{"formula": "bare (-111) surface of monoclinic HfO2", "case": "surface O atom (bonded to 3 Hf, and to Ta of the adsorbate; 1.0 Å below the adsorbate-free surface's top heavy atom; one of 2 alike) beside reacted TaF5 (split into F4Ta (on Hf and O) and F (on Hf)), areal coverage of 0.76 per square nanometer", "xc": "r2SCAN+rVV10", "remark": "other products may be lower", "smallest bond length d(O–Hf) [Å]": 2.11, "maximum bond distance r_max(O–Hf) [Å]": 2.20, "surface–adsorbate O–Ta bond length [Å]": 2.54}